With r²SCAN, we obtain for an interstitial F atom (F_i) in diamond (carbon) a closest fluorine–carbon distance, charge state 0 of 1.30 Å and a closest fluorine–carbon distance, charge state -1 of 1.29 Å.

Calculations on cyclo[C(CH)CCHCHCH]* → cyclo[C(CH)CCCHCH]* + H* on Si-terminated IrSi(011) (b < a < c) with optB88-vdW//rev-vdW-DF2 (remark: the same calculation in rev-vdW-DF2 missed its lab check) yield an activation energy from the adsorbed reactant of 1.20 eV.

With r²SCAN, we obtain for vanadium at the Hf position in monoclinic hafnium oxide (ground-state structure at each charge state q) (remark: the supercell may bias an open shell's anisotropy; not checked against measurements) a biaxial strain coefficient of the formation energy, (001) plane, tensile strain positive, charge state q = 0 of 125 meV/% and a strain derivative of the defect formation energy under uniaxial tension along [100], charge state 0 of 38 meV/%.

With RPA@PBEsol//r2SCAN+rVV10, we obtain for HF adsorbed on α-quartz SiO2(10-10) with 7.6 vicinal silanols per nm² (not dissociated, surface concentration 0.76E14 cm-2) (remark: not checked against measurements) an adsorption energy, negative when adsorption is favourable of -0.46 eV.

With transition-state theory on r2SCAN+rVV10, we obtain for the reaction Si-O + H2 → Si-H + H-O of one molecule with one Si-O bond in porous organosilicate glass (SiCOH) with two methyl groups to three Si (modelled as Si27C18O45H54) (at one 1.61 Å bond picked as typical, with the attacked Si bonded to 4 O, and the leaving O to 2 Si at an angle of 143° to the bond) (remark: not checked against measurements; the glass is a bond-switching model; may be several orders of magnitude too high; no tunnelling or back reaction) a log10 rate coefficient (s⁻¹, molecule already at the bond, 25 °C) of -38.1 and a log10 per-bond rate (s⁻¹, equilibrated with 1 bar of gas, 25 °C) of -40.0.

Calculations on S at the Σ3 (112)[1-10] symmetric tilt grain boundary in fcc Rh (interstitial, 5.65 solute atoms per nm²) with r²SCAN (remark: the solute changed the boundary's structure) yield a shortest sulfur-rhodium distance of 2.22 Å, a shortest S–S interatomic distance of 2.69 Å, a sulfur solute charge by Bader partitioning of -0.30 e and an increase in normal expansion over the pure, solute-free grain boundary of 0.59 Å.

Calculations on AlCpCl adsorbed on Al-terminated γ-TiAl(110) with rev-vdW-DF2 (remark: this method missed its lab check; some starts fell apart, so it may be short-lived) yield a formation energy w.r.t. Al(s) + CH4(g) + HCl(g) + H2(g) of 3.11 eV.

Calculations on the migration of a substitutional Cu impurity atom into a neighboring V_Ru in Ru (ruthenium) (space group #194) (jump distance 2.64 Å, fractional displacement (0.33, 0.67, 0.5)) with RPBE + a wind-force scattering model (remark: the same calculation in r2SCAN missed its lab check; the calculated sign isn't robust; its sign is often wrong in transition metals) yield an electron-wind parameter K = ρZ_wind for I ∥ jump vector, counted negative when the wind drives the atom along the electron flow of 20 μΩ cm.

Calculations on a free pair of neutral hydrogen and nickel atoms (spin-polarized (unrestricted), lowest state found) with scalar-relativistic r2SCAN yield a net unpaired electron count at an internuclear distance of 0.05 Å of 1, a net unpaired electron count at an internuclear distance of 0.07 Å of 1, a net unpaired electron count at an internuclear distance of 0.1 Å of 1, a net unpaired electron count at an internuclear distance of 0.125 Å of 1, a net unpaired electron count at an internuclear distance of 0.15 Å of 1 and a net unpaired electron count at an internuclear distance of 0.2 Å of 1.

Calculations on substitutional N on the O site in amorphous In-Zn-O (In:Zn = 2:1) (at an O site with original bond lengths of 2.11, 2.14 and 2.16 Å (In–O) and 2.39 Å (Zn–O)) with HSE06 (relaxed in HSE06) (remark: a learned potential made the glass; not checked against measurements, and a related check on crystals missed; one site in one model) yield a (1+/0) level's depth below the conduction band minimum of 0.23 eV, a (0/1-) level's depth below the conduction band minimum of -0.09 eV, a (1+/1-) level relative to the valence band maximum of 1.94 eV, a (1+/0) level relative to the valence band maximum of 1.79 eV and a (0/1-) level relative to the valence band maximum of 2.10 eV.

With r2SCAN+rVV10, we obtain for a short-circuited Mo(110)/Hf0.5Zr0.5O2(001)/Mo(110) capacitor with a polar Pca2_1 film (8 cation planes thick, ordered alloy, bcc Mo strained to fit the film, single domain, polarization counted from cubic fluorite, with Si in place of all the outermost cations at its top interface, polarized toward the top interface, at the interface that the polarization points away from) (remark: not checked against measurements; an interface reacted) a N_contacts/A for O(film)–Mo(electrode) of 18.9 per nm², a d_min(O_film–Mo_electrode) of 2.08 Å, an average O(film)–Mo(electrode) bond length of 2.19 Å, a N_contacts/A for Hf(film)–Mo(electrode) of 12.6 per nm², a d_min(Hf_film–Mo_electrode) of 2.92 Å and an average Hf(film)–Mo(electrode) bond length of 3.40 Å.

With rev-vdW-DF2//r2SCAN+rVV10, we obtain for the etch step *ReF + *F → ReF2(g) (the Re is an adatom, and takes F from the terrace) on Re(0001) with 3.8 F per nm² on its terrace (1.05 nm² cell) (remark: not checked against measurements) an activation energy of 0.51 eV and an E_a,rev (from the adsorbed products) of 0.81 eV.

With r2SCAN+rVV10, we obtain for layered hexagonal (held flat) AlN with Ca on 4.17% of the cation sites and Si on 4.17% of the cation sites (stress-free, one quasi-random Al44Ca2Si2N48 cell) an average Bader charge of Al of 2.52 e, an average Bader charge of Ca of 1.37 e, an average Bader charge of Si of 3.14 e and an average Bader charge of N of -2.50 e.

Calculations on a Ga atom (neighbours O at 1.78, 1.84 and 1.87 Å; nearest metal In at 2.67 Å; 2.27 Å from the defect) at an O vacancy holding one H (charge 0; as H on metal; the missing O was bonded to 1 In and 2 Ga; nearest metals In at 1.9 Å, Ga at 2.0 Å, Ga at 2.3 Å, Ga at 3.2 Å and Ga at 3.6 Å) in amorphous ternary oxide containing indium and gallium in a mole ratio of 1 to 5 with r²SCAN (remark: a learned potential made the glass; this form is never the stable one in HSE06) yield a N_s↑ − N_s↓ in the atom's PAW sphere of 0.059 electrons, a n_p↑ − n_p↓ within the atomic PAW sphere of 0.089 electrons and a net spin of d character in the atom's projector augmented-wave sphere of 0.013 electrons.

With HISS, we obtain for a pair made of an O vacancy and an O vacancy (V_O–V_O) in monoclinic gallium oxide (on O bonded to 3 Ga at 1.91 Å on average and O bonded to 3 Ga at 1.87 Å on average, magnetization 1 μB per cell at charge +3 and 0 μB per cell at charge +2, not the lowest-energy form at charge +3) (remark: one charge is never the lowest (negative U); the pair isn't bound at some charges; this method missed its lab check) a (3+/2+) level relative to the valence band maximum of 1.45 eV and a (3+/2+) level's depth below the conduction band minimum of 3.94 eV.

Calculations on an interstitial Al atom (Al_i) in rutile titanium dioxide (space group #136) (Δμ_i = 0 for all elements, relative to the elemental phases) with HSE (remark: a lower state may be missing; not checked against measurements) yield a formation energy with the Fermi level at midgap of -6.13 eV, an equilibrium charge state for a mid-gap Fermi level of 3 e, an E_f(q = +3, E_F = E_VBM) of -11.25 eV and an E_f(q = +2, E_F = E_VBM) of -8.11 eV.

Calculations on the Ir(PF3)⁺ + CO + 2e⁻ channel in electron ionization of gas-phase Ir(CO)(PF3) with CCSD(T)//ωB97X-D3(BJ) (remark: not checked against measurements) yield a thermodynamic threshold (T = 0 K) of 10.26 eV.

Calculations on magnesium- and zirconium-codoped wurtzite GaN, with 25% and 25% of cation sites occupied, respectively (zero external stress, single Ga24Mg12Zr12N48 SQS cell, lowest-lying free (unconstrained) switching path found, 48-f.u. cell) with r2SCAN+rVV10 (remark: not checked against measurements) yield a ferroelectric switching barrier of 69.5 meV per formula unit.

With r2SCAN ΔSCF, we obtain for an O atom (bonded to 2 Ta at 1.86 to 1.92 Å with an angle of 154°; 4.0 Å into the amorphous Ta2O5 from the electrode's outer plane) in a stack of amorphous Ta2O5 between TiN(001) electrodes with 5.2 more O per nm² (remark: atoms' shifts narrowly missed their lab check; one small model of the interface; the shift's zero is unsure by a few tenths of an eV) an E_B − ⟨E_B⟩ for O 1s (average taken in amorphous Ta2O5, 3–5.5 Å from the metal) of -0.04 eV.

Calculations on a substitutional S dopant (S_Mo) in Mo (molybdenum) (space group #229) with r²SCAN yield a ΔV_rel, 216-site supercell of -2.9 Å^3, a distance from the point-defect atom to the closest molybdenum atom of 2.58 Å, a Δr(S), displacement of the defect atom from the site centre of 0.22 Å and a Q_Bader(S), defect atom of -1.05 e.

Calculations on the aqueous conversion of [WO(OH)4(H2O)]⁻ (distorted octahedral, doublet) to [WO(OH)4]⁻ (square pyramidal, doublet) (balanced by liquid water) with PBE0-D3(BJ)/SMD//B3LYP-D4 with no outer waters (remark: not checked against measurements) yield a standard Gibbs free energy change at 25 °C of -20.9 kJ/mol.

With r²SCAN, we obtain for a Ga atom (bonded to 6 O; 2.54 Å from the defect) at interstitial H (charge -1; as a hydroxyl; nearest metals Ga at 2.4 Å, Ga at 2.5 Å, Ga at 2.7 Å, In at 2.8 Å and Ga at 2.9 Å) in InGaZnO4 in the amorphous state (remark: such values missed their lab check; a learned potential made the glass; it may ionize in a larger cell; metals trap two of the electrons, and in HSE06 such forms are almost never as stable as charge +1) a ⁷¹Ga NMR quadrupolar coupling parameter C_Q of -17.8 MHz and a η_Q of 0.77.

With r2SCAN+rVV10 on rescaled r2SCAN geometries, we obtain for one F atom captured by the Ti monovacancy in AlTiN2 (space group #141) (F next to 2 Ti and 5 N and 1 Al, one Al atom moved from its own site to a site of Ti, including the vacancy's formation, F taken from F2 gas, removed Ti referred to the pure element) (remark: not checked against measurements) a solution energy without ZPE correction of 2.63 eV and a heat of solution with the ZPE correction calculated in r2SCAN of 2.67 eV.

Calculations on RuAl (ruthenium aluminide) (space group #221) (fully relaxed (112)[-1-11] shear deformation) with r²SCAN yield a lowest vibrational frequency of a small supercell strained 14% in shear (rigid translations removed, imaginary shown as negative) of 2.38 THz and a lowest vibrational frequency of a small supercell strained 21% in shear (rigid translations removed, imaginary shown as negative) of 0.60 THz.

Calculations on an O atom (neighbours Ga at 1.93 Å (which has 4 O), In at 2.07 Å (4 O), In at 2.27 Å (6 O), In at 2.51 Å (6 O); 3.47 Å from the defect) at an O vacancy (charge +1; the missing O was bonded to 3 In and 2 Zn; nearest metals In at 2.4 Å, Zn at 2.4 Å, In at 2.5 Å, Zn at 2.5 Å and In at 2.6 Å) in non-crystalline In–Ga–Zn oxide with [In]:[Ga]:[Zn] = 4:1:1 with HSE06 on r2SCAN geometries (remark: a learned potential made the glass; it may ionize in a larger cell; this form is never the stable one in HSE06) yield a N_s↑ − N_s↓ in the atom's PAW sphere of 0.005 electrons and a n_p↑ − n_p↓ within the atomic PAW sphere of 0.049 electrons.

With GGA-PBEsol, we obtain for randomly placed Al atoms on Ta sites in Ta2N (space group P-3m1) (6.1 per 100 lattice sites, or 9% of the Ta sites) a density of states at the Fermi level of 0.38 states/(eV atom).

With r2SCAN+rVV10, we obtain for one Pt atom on free-standing monolayer 1H-MoSe2 with a vacancy of one Mo and all its six Se neighbours (where it lands) (remark: this method missed its lab check) a d_⊥ from the sheet mid-plane of 0.00 Å.

Calculations on the reaction N-H* + Ru(PhEt)(Et-chd) → N-Ru(Et-chd)(PhEt·H)* (Ru(PhEt)(Et-chd) = (1-ethyl-1,4-cyclohexadiene)(ethylbenzene)ruthenium) at a full inhibitor layer of butanal (bound by butanal → C4H8O*; 0.9 per nm²) on a-Si3N4 with 4.3 NH2/nm² and 4.3 NH/nm² (slab cell with a surface area of 1.16 nm²) with r2SCAN+rVV10 (remark: an unconfirmed saddle; one patch of a glass that a learned potential made; the slab has a lower form) yield a transition-state H–C distance (reacting atoms) of 1.31 Å, a transition-state Ru–N distance (reacting atoms) of 2.25 Å, a transition-state N–H distance (reacting atoms) of 1.47 Å and a transition-state Ru–C distance (reacting atoms) of 3.00 Å.

With ωB97M-V//ωB97X-D3(BJ), we obtain for the gas-phase oxidative insertion of Rh(acac) into H2 to give RhH2(acac) (acac: acetylacetonate) a singlet-path transmission coefficient κ (Eckart tunneling, highest TS, 100 °C) of 1, a singlet-path transmission coefficient κ (Eckart tunneling, highest TS, 200 °C) of 1, a singlet-path transmission coefficient κ (Eckart tunneling, highest TS, 300 °C) of 1 and a singlet-path transmission coefficient κ (Eckart tunneling, highest TS, 400 °C) of 1.

Calculations on the band of the Si-Si stretch of SiH2 bonded to two Si (mixed with the motion of the slab's own bonds; the lower in wavenumber of 2 such; one mode per cell) at the reacting site before the step SiH2* → Si* + H2(g) (bridging the two atoms of one dimer (Si and Si)) on (001)-oriented silicon (2×1 surface, bare apart from the active site) (A_cell = 2.4 nm²) with GGA-PBEsol (remark: not checked against measurements; less sure, as it couples to atoms that were held; rough, from few k-points) yield an infrared intensity per cell, sum of the two in-plane polarizations of 3.6 km/mol.

Calculations on W at the Ge position (W_Ge) in rutile germanium dioxide (ground-state structure at each charge state q) with HSE (remark: not checked against measurements) yield a (1+/0) level relative to the valence band maximum of 3.38 eV, a ∂(ε(+1/0) − E_VBM)/∂P of 8 meV/GPa and a shift per unit pressure of the (+1/0) trap depth measured from the conduction band edge, E_C − E_T of 44 meV/GPa.

With harmonic transition-state theory on r2SCAN+rVV10//rev-vdW-DF2, we obtain for dissociation of adsorbed AlH2(N(CH3)3) into adsorbed AlH(N(CH3)3) and an adsorbed H atom on the Al/Sc-terminated (111) surface of Al3Sc (remark: the same calculation in rev-vdW-DF2 missed its lab check on barriers) a log10 k_fwd (s⁻¹) at 200 °C of 9.9, a log10 k_fwd (s⁻¹) at 300 °C of 10.5, a log10 k_fwd (s⁻¹) at 400 °C of 10.8 and a log10 of the site-normalized backward rate constant in s⁻¹ at unit coverages, 300 °C of 9.5.